compound; method; bond dissociation enthalpy at 298 K [kJ/mol]
gas-phase reaction Sn(iPr)Cl3 → SnCl3 + iPr; ωB97M(2)//PBE0-D3(BJ); 272.2